Calculations on the reaction CNH2* → NH2* + C* on Al/Cu-terminated η2-CuAl(001) (axes b < c < a) with rev-vdW-DF2 yield a C-N distance in the transition state (breaking bond) of 2.32 Å, a magnitude of the transition state's imaginary frequency (rigid slab) of 263 cm-1, a net Bader charge on the adsorbate in the transition state of -2.13 e and a zero-point correction to the forward barrier of -0.11 eV. With rev-vdW-DF2, we obtain for splitting of CH2NH* into CH2* + NH* on the mixed aluminum/ruthenium-terminated RuAl(110) surface a C-N distance in the transition state (breaking bond) of 1.96 Å, a magnitude of the transition state's imaginary frequency (rigid slab) of 410 cm-1, a net Bader charge on the adsorbate in the transition state of -1.13 e and a zero-point correction to the forward barrier of -0.05 eV.